{"formula": "Hg2Cd3S5", "sg": "R3m", "xc": "DFT-HSE06", "formation energy [eV/atom]": -0.57}
{"formula": "Mo2STe3", "sg": "P-3m1", "xc": "optPBE-vdW", "formation energy [eV/atom]": -0.38}
{"formula": "rhombohedral La2MnNiO6", "sg": "R-3", "xc": "DFT-PBEsol", "formation energy [eV/atom]": -2.54}
{"formula": "CuMnP4", "sg": "No. 10", "xc": "r²SCAN+rVV10", "remark": "doubtful: it includes the strain energy of another functional's geometry", "formation energy [eV/atom]": -0.20}
{"formula": "Ga4IrPdLa2", "sg": "No. 38", "xc": "PET-OMAD-S (machine-learned potential)", "remark": "doubtful: it relaxed to a cell whose proportions differ from the given one's by over 8%", "formation energy [eV/atom]": -0.78}
{"formula": "CaCuAl", "sg": "P-62m", "xc": "AM05", "remark": "doubtful: it includes the strain energy of another functional's geometry", "formation energy [eV/atom]": -0.18}
{"formula": "Hf2ScKO6", "sg": "No. 44", "xc": "DFT-PBEsol", "formation energy [eV/atom]": -3.22}
{"formula": "Cd4HgTe5", "sg": "I-4", "xc": "DFT-PBEsol", "formation energy [eV/atom]": -0.33}
{"formula": "Al2NiPt", "sg": "No. 119", "xc": "SevenNet-l3i5 (machine-learned potential)", "formation energy [eV/atom]": -0.77}
{"formula": "CuRh2Al4", "sg": "Cmmm", "xc": "PET-OMat-S (machine-learned potential)", "formation energy [eV/atom]": -0.69}
{"formula": "MgCa3O", "sg": "No. 221", "xc": "BLYP", "formation energy [eV/atom]": -1.29}
{"formula": "NiTi3N", "sg": "No. 63", "xc": "optPBE-vdW", "formation energy [eV/atom]": -1.03}